Boltzmann equation in r2SCAN+U, with Bi's mass set to 56 run on Bi2Fe4O9 (bismuth iron oxide) (Pbam), temperature: 300, grain: 50, mass of: Bi, mass: 56.0 finished: r2SCAN+U BTE mode-averaged phonon linewidth normalized by frequency at 300 K with mass substitution on one element = 2.78 %, relative coherence contribution to the lattice thermal conductivity at 300 K (BTE, r2SCAN+U, mass of one element modified) = 14.24 %, proportion of heat-carrying phonon scattering caused by 4-phonon interactions at 300 K (Peierls-Boltzmann equation, r2SCAN with a Hubbard U correction, one element assigned a different mass) = 13.1 %, κ-weighted median phonon MFP at 300 K with mass substitution on one element (Boltzmann transport, r2SCAN with Hubbard U) = 54.4 nm
Boltzmann equation in r2SCAN+U, with Hf's mass set to 91.2 run on CrHf2O6 (chromium hafnium oxide) (P-1), temperature: 300, mass of: Hf, mass: 91.2 finished: r2SCAN+U BTE mode-averaged phonon linewidth normalized by frequency at 300 K with mass substitution on one element = 1.88 %, relative coherence contribution to the lattice thermal conductivity at 300 K (BTE, r2SCAN+U, mass of one element modified) = 3.83 %, proportion of heat-carrying phonon scattering caused by 4-phonon interactions at 300 K (Peierls-Boltzmann equation, r2SCAN with a Hubbard U correction, one element assigned a different mass) = 2.2 %, κ-weighted median phonon MFP at 300 K with mass substitution on one element (Boltzmann transport, r2SCAN with Hubbard U) = 30.1 nm
Boltzmann equation in r2SCAN+U, with Y's mass set to 138.9 run on YMoO3 (Pnma), temperature: 300, mass of: Y, mass: 138.9 finished: r2SCAN+U BTE mode-averaged phonon linewidth normalized by frequency at 300 K with mass substitution on one element = 6.49 %, relative coherence contribution to the lattice thermal conductivity at 300 K (BTE, r2SCAN+U, mass of one element modified) = 28.79 %, proportion of heat-carrying phonon scattering caused by 4-phonon interactions at 300 K (Peierls-Boltzmann equation, r2SCAN with a Hubbard U correction, one element assigned a different mass) = 26.5 %, κ-weighted median phonon MFP at 300 K with mass substitution on one element (Boltzmann transport, r2SCAN with Hubbard U) = 2.1 nm
Boltzmann equation in r2SCAN+U, with Ge's mass set to 28.1 run on Ni2GeO4 (nickel germanate) (Fd-3m), temperature: 300, mass of: Ge, mass: 28.1 finished: r2SCAN+U BTE mode-averaged phonon linewidth normalized by frequency at 300 K with mass substitution on one element = 0.90 %, relative coherence contribution to the lattice thermal conductivity at 300 K (BTE, r2SCAN+U, mass of one element modified) = 1.00 %, proportion of heat-carrying phonon scattering caused by 4-phonon interactions at 300 K (Peierls-Boltzmann equation, r2SCAN with a Hubbard U correction, one element assigned a different mass) = 3.0 %, κ-weighted median phonon MFP at 300 K with mass substitution on one element (Boltzmann transport, r2SCAN with Hubbard U) = 189.7 nm
Boltzmann equation in r2SCAN+U+rVV10, with Mo's mass set to 300 run on VMoO5 (vanadyl molybdate) (P4/n), temperature: 300, mass of: Mo, mass: 300.0 finished: r2SCAN+U BTE mode-averaged phonon linewidth normalized by frequency at 300 K with mass substitution on one element = 1.93 %, relative coherence contribution to the lattice thermal conductivity at 300 K (BTE, r2SCAN+U, mass of one element modified) = 5.67 %, proportion of heat-carrying phonon scattering caused by 4-phonon interactions at 300 K (Peierls-Boltzmann equation, r2SCAN with a Hubbard U correction, one element assigned a different mass) = 7.1 %, κ-weighted median phonon MFP at 300 K with mass substitution on one element (Boltzmann transport, r2SCAN with Hubbard U) = 39.6 nm
Boltzmann equation in r2SCAN+U, with V's mass set to 24.3 run on Mg4VO5 (magnesium vanadium oxide) (I4/m), temperature: 300, grain: 50, mass of: V, mass: 24.3 finished: r2SCAN+U BTE mode-averaged phonon linewidth normalized by frequency at 300 K with mass substitution on one element = 0.60 %, relative coherence contribution to the lattice thermal conductivity at 300 K (BTE, r2SCAN+U, mass of one element modified) = 1.97 %, proportion of heat-carrying phonon scattering caused by 4-phonon interactions at 300 K (Peierls-Boltzmann equation, r2SCAN with a Hubbard U correction, one element assigned a different mass) = 8.1 %, κ-weighted median phonon MFP at 300 K with mass substitution on one element (Boltzmann transport, r2SCAN with Hubbard U) = 57.1 nm
Boltzmann equation in r2SCAN+U, with Ca's mass set to 300 run on Ca2V3O8 (C2/m), temperature: 300, mass of: Ca, mass: 300.0 finished: r2SCAN+U BTE mode-averaged phonon linewidth normalized by frequency at 300 K with mass substitution on one element = 3.48 %, relative coherence contribution to the lattice thermal conductivity at 300 K (BTE, r2SCAN+U, mass of one element modified) = 9.34 %, proportion of heat-carrying phonon scattering caused by 4-phonon interactions at 300 K (Peierls-Boltzmann equation, r2SCAN with a Hubbard U correction, one element assigned a different mass) = 5.2 %, κ-weighted median phonon MFP at 300 K with mass substitution on one element (Boltzmann transport, r2SCAN with Hubbard U) = 52.0 nm
Boltzmann equation in r2SCAN+U, with La's mass set to 69.7 run on LaCrTeO6 (P-31c), temperature: 300, mass of: La, mass: 69.7 finished: r2SCAN+U BTE mode-averaged phonon linewidth normalized by frequency at 300 K with mass substitution on one element = 1.04 %, relative coherence contribution to the lattice thermal conductivity at 300 K (BTE, r2SCAN+U, mass of one element modified) = 4.02 %, proportion of heat-carrying phonon scattering caused by 4-phonon interactions at 300 K (Peierls-Boltzmann equation, r2SCAN with a Hubbard U correction, one element assigned a different mass) = 3.0 %, κ-weighted median phonon MFP at 300 K with mass substitution on one element (Boltzmann transport, r2SCAN with Hubbard U) = 26.8 nm
Boltzmann equation in r2SCAN+U, with Mn's mass set to 35 run on pyrophanite (manganese(II) titanate), temperature: 300, mass of: Mn, mass: 35.0 finished: r2SCAN+U BTE mode-averaged phonon linewidth normalized by frequency at 300 K with mass substitution on one element = 2.27 %, relative coherence contribution to the lattice thermal conductivity at 300 K (BTE, r2SCAN+U, mass of one element modified) = 5.85 %, proportion of heat-carrying phonon scattering caused by 4-phonon interactions at 300 K (Peierls-Boltzmann equation, r2SCAN with a Hubbard U correction, one element assigned a different mass) = 6.4 %, κ-weighted median phonon MFP at 300 K with mass substitution on one element (Boltzmann transport, r2SCAN with Hubbard U) = 40.1 nm
Boltzmann equation in r2SCAN+U, with Mg's mass set to 87.6 run on Ba2MgCoV2F14 (C2/c), temperature: 300, mass of: Mg, mass: 87.6 finished: r2SCAN+U BTE mode-averaged phonon linewidth normalized by frequency at 300 K with mass substitution on one element = 7.18 %, relative coherence contribution to the lattice thermal conductivity at 300 K (BTE, r2SCAN+U, mass of one element modified) = 60.60 %, proportion of heat-carrying phonon scattering caused by 4-phonon interactions at 300 K (Peierls-Boltzmann equation, r2SCAN with a Hubbard U correction, one element assigned a different mass) = 15.0 %, κ-weighted median phonon MFP at 300 K with mass substitution on one element (Boltzmann transport, r2SCAN with Hubbard U) = 2.8 nm
Boltzmann equation in r2SCAN+U, with Cu's mass set to 254 run on quadruple perovskite SrCu3Sn4O12, temperature: 300, mass of: Cu, mass: 254.0 finished: r2SCAN+U BTE mode-averaged phonon linewidth normalized by frequency at 300 K with mass substitution on one element = 1.32 %, proportion of heat-carrying phonon scattering caused by 4-phonon interactions at 300 K (Peierls-Boltzmann equation, r2SCAN with a Hubbard U correction, one element assigned a different mass) = 4.1 %
Boltzmann equation in r2SCAN+U, with Cu's mass set to 7 run on GdCuW2O8 (P-1), temperature: 300, mass of: Cu, mass: 7.0 finished: r2SCAN+U BTE mode-averaged phonon linewidth normalized by frequency at 300 K with mass substitution on one element = 5.19 %, relative coherence contribution to the lattice thermal conductivity at 300 K (BTE, r2SCAN+U, mass of one element modified) = 26.25 %, proportion of heat-carrying phonon scattering caused by 4-phonon interactions at 300 K (Peierls-Boltzmann equation, r2SCAN with a Hubbard U correction, one element assigned a different mass) = 13.3 %, κ-weighted median phonon MFP at 300 K with mass substitution on one element (Boltzmann transport, r2SCAN with Hubbard U) = 13.9 nm